compound & space group & theory & formation energy from the elements [eV/atom] \\
\hline
Tl$_{2}$HoInS$_{4}$ & No. 166 & r2SCAN+rVV10 & -1.2 \\
Co$_{7}$Te$_{3}$O$_{20}$ & No. 10 & r2SCAN+U & -1.1 \\
KSc21B24Sb6N6 & P-62m & DFT-PBEsol & -1.1 \\
NaMgP & No. 129 & DFT-HSE06 & -0.7 \\